Simulation summary

compound, system, method, remark, ¹⁷O QCC (C_Q) [MHz]
amorphous InGaZnO4 (cooled at 3 K/ps), "O atom (bonded to 2 In and 1 Ga; 2.90 Å from the defect) at an O vacancy holding one H (charge +1; as H on metal; the missing O was bonded to 2 In and 1 Zn; nearest metals Zn at 2.1 Å, In at 2.1 Å, In at 2.1 Å, Ga at 3.0 Å and Zn at 3.5 Å)", HSE06 on r²SCAN geometries, such values missed their lab check; a learned potential made the glass, 5.40